DFT results

| crystal | symmetry | functional | result |
|---|---|---|---|
| Cu1 Se3 Ta1 | Pnma, no. 62 | r2SCAN | elastic stiffness C44 19.6 GPa; elastic stiffness C55 31.8 GPa; elastic stiffness C66 22.4 GPa |
| Bi3 O1 Sr6 | Cmc2$_{1}$, no. 36 | r²SCAN+rVV10 | elastic stiffness C11 42.4 GPa; elastic stiffness C12 17.7 GPa; elastic stiffness C13 19.8 GPa; elastic stiffness C22 43.6 GPa; elastic stiffness C23 18.3 GPa; elastic stiffness C33 49.0 GPa |
| S3 Si1 Y1 | P2$_{1}$/c, no. 14 | r2SCAN | elastic stiffness C44 32.9 GPa; elastic stiffness C55 26.3 GPa; elastic stiffness C66 36.5 GPa; elastic stiffness C15 -1.2 GPa; elastic stiffness C25 -4.9 GPa; elastic stiffness C35 4.5 GPa |
| Ag1 La3 Se7 Si1 | P6$_{3}$, no. 173 | r2SCAN | elastic stiffness C11 93.6 GPa; elastic stiffness C12 32.4 GPa; elastic stiffness C13 39.5 GPa; elastic stiffness C33 97.4 GPa; elastic stiffness C44 28.1 GPa |